DFT results

| Compound | Symmetry | Theory | Remark | Result |
|---|---|---|---|---|
| tetragonal Ba-Ag-In-Sn compound Ba2Ag3InSn4 | P-4m2 | r2SCAN meta-GGA | - | mean Ba Bader volume 28.3 Å3; mean Ag Bader volume 24.8 Å3; mean In Bader volume 25.9 Å3; mean Sn Bader volume 29.6 Å3 |
| monoclinic Rb3ScU2Se6 (rubidium scandium uranium selenide) | C2/m | r2SCAN+rVV10 | - | mean Rb Bader volume 28.2 Å3; mean Sc Bader volume 11.5 Å3; mean U Bader volume 22.8 Å3; mean Se Bader volume 37.3 Å3 |
| BiSb | R-3m | r2SCAN+rVV10 | - | mean Bi Bader volume 34.5 Å3; mean Sb Bader volume 32.0 Å3 |
| monoclinic Ba2LaCo2TaO8 | P2/m | r2SCAN+U | - | mean Ba Bader volume 21.7 Å3; mean La Bader volume 17.4 Å3; mean Co Bader volume 10.2 Å3; mean Ta Bader volume 8.9 Å3; mean O Bader volume 12.7 Å3 |
| orthorhombic Mg-Rh-Au compound Mg3Rh2Au | Cmmm | r2SCAN meta-GGA | - | mean Mg Bader volume 5.2 Å3; mean Rh Bader volume 25.3 Å3; mean Au Bader volume 26.3 Å3 |
| monoclinic V-Fe-Ni compound VFe2Ni6 | C2/m | r2SCAN meta-GGA | - | mean V Bader volume 9.5 Å3; mean Fe Bader volume 10.7 Å3; mean Ni Bader volume 11.4 Å3 |
| YSc3O6 | Ia-3 | r2SCAN meta-GGA | - | mean Y Bader volume 12.2 Å3; mean Sc Bader volume 8.8 Å3; mean O Bader volume 14.6 Å3 |
| orthorhombic Ba4CaCu2O6(CO3) | Amm2 | r2SCAN+U | Its Cu is formally divalent, but has no moment here. Opposed spins weren't tried, and may lie lower and have a far wider gap, so this state and its values may be false | mean Ba Bader volume 24.5 Å3; mean Ca Bader volume 10.4 Å3; mean Cu Bader volume 15.5 Å3; mean C Bader volume 3.5 Å3; mean O Bader volume 14.4 Å3 |
| YPtBi | F-43m | r2SCAN+rVV10 | - | mean Y Bader volume 15.9 Å3; mean Pt Bader volume 28.0 Å3; mean Bi Bader volume 30.5 Å3 |
| cubic Mn-Co-Rh-Zn compound MnCoRhZn | F-43m | r2SCAN meta-GGA | - | mean Mn Bader volume 10.6 Å3; mean Co Bader volume 12.4 Å3; mean Rh Bader volume 17.4 Å3; mean Zn Bader volume 11.2 Å3 |
| orthorhombic Rh-Zn compound RhZn3 | Pmmn | r2SCAN meta-GGA | - | mean Rh Bader volume 17.6 Å3; mean Zn Bader volume 12.1 Å3 |
| hexagonal ScNiAs (scandium nickel arsenide) | P63mc | r2SCAN meta-GGA | - | mean Sc Bader volume 10.5 Å3; mean Ni Bader volume 14.3 Å3; mean As Bader volume 21.4 Å3 |